Computed values

- orthorhombic In5AlP3Sb3 [Amm2], +2.4% uniaxial strain along [010]: r2SCAN mean atomic volume 24.6 Å³/atom
- orthorhombic La2LuNiAl3Ge2 [Amm2], +2% uniaxial strain along [010]: PBEsol density of states within about 0.2 eV of the Fermi energy 0.488 states/eV per atom, E(ε) − E(0) 1.280 meV/atom, tension-positive uniaxial stress 0.999 GPa
- orthorhombic Co5Ga6 [Immm], +2% uniaxial strain along [100]: PET-OMat-S (machine-learned potential) mean atomic volume 12.9 Å³/atom
- YAgCuZn [F-43m]: LDA mean atomic volume 16.9 Å³/atom
- tetragonal Nb2Co3NiSi4 [P-4m2]: LDA mean atomic volume 12.2 Å³/atom
- tetragonal Al4SnGeTe2 [I-4]: r2SCAN hole conductivity effective mass (directional harmonic mean) 0.224 m_0
- rhombohedral Pd6In [R-3]: HSEsol density of states within about 0.2 eV of the Fermi energy 0.621 states/eV per atom
- tetragonal K2CuAuI6 [I4/mmm]: LDA mean atomic volume 34.7 Å³/atom
- rhombohedral In6PAs5 [R3]: HSE06 calculated smallest direct gap 0.629 eV, optical transition energy (median) 4.246 eV
- monoclinic BaAs3 [P21/c], on the lattice of BaP3: HSE06 electron effective mass m* 0.54 m_0
- orthorhombic BeAg2GeTe4 [Ama2], on the lattice of BeAg2SnTe4: HSE06 calculated smallest direct gap 0.411 eV
- orthorhombic Li3NpSe4 [Fmmm]: HISS largest on-site spin moment 2.690 μ_B